{"compound": "Langmuir–Hinshelwood step N2H4* + Cl* → NH2NH* + HCl* on the (110) surface of Mo precovered with 5.3 Cl per nm²", "system": "A = 1.12 nm²", "method": "rev-vdW-DF2", "remark": "this method missed its lab check on clean surfaces' barriers; an adsorbed state may be short-lived; the layer rearranges into a higher form than its reference, and a lower one may exist", "activation barrier for the back reaction starting from separately adsorbed products [eV]": 0.48}